Calculated properties

[r2SCAN] CrPd4Au4 [I4/mmm], (100) surface, 8.4 Å film (remark: not the ground state): average DOS within approximately ±0.2 eV of the Fermi level = 0.696 states/eV per atom, spin polarization near EF = 37.42 %, largest atomic spin magnetic moment = 3.571 μ_B